Computed values

| Crystal | Symmetry | Method | Average hole effective mass [m_e] |
|---|---|---|---|
| orthorhombic AuAsS | #29 | r2SCAN+rVV10, averaged at 300 K | 0.55 |
| monoclinic cadmium metagermanate (CdGeO₃) | #15 | r2SCAN+rVV10, averaged at 300 K | 2.88 |
| HfSnO4 | P2/c | r2SCAN+rVV10, averaged at 300 K | 2.76 |
| laurionite (lead chloride hydroxide) | - | r2SCAN, averaged at 300 K, over all directions | 1.64 |